r2SCAN meta-GGA predicts that Ag3Zn2Al [P4/mmm] has an Ag 4d orbital occupancy per atom of 9.8, a DOS-weighted average of E − EF over occupied Ag 4d states of -5.79 eV, a Zn 3d orbital occupancy per atom of 10, a DOS-weighted average of E − EF over occupied Zn 3d states of -7.97 eV, an Al 3p orbital occupancy per atom of 2.7 and a DOS-weighted average of E − EF over occupied Al 3p states of -4.15 eV.

r²SCAN+U+rVV10 predicts that Rb₃CaCr₂Br₉ (rubidium calcium chromium bromide) [P3̄m1] has a magnetization of 0.20 T and a spin polarization P at the Fermi energy of 100 %.